Task: estimate the transition-state theory on rev-vdW-DF2//r2SCAN+rVV10 result for the reaction O-H* + Ru(acac)3 → O-Ru(acac)2* + Hacac (Ru(acac)3 = tris(acetylacetonato)ruthenium) on a-HfO$_{2}$ (6.7 OH/nm²) (A = 2.39 nm², P = 10 Pa) (remark: this method missed its lab check on sticking probabilities; one patch of a glass that a learned potential made).
Answer: Arrhenius activation energy of the surface reaction starting from the adsorbed state at 250 °C 1.30 eV, log k (base 10, k in s⁻¹) for the surface reaction from the adsorbed state at 250 °C 0.3, log10(k$_{rev}$/s⁻¹) at 250 °C 7.2 and lg of the reactive collision probability at the surface at 250 °C -10.1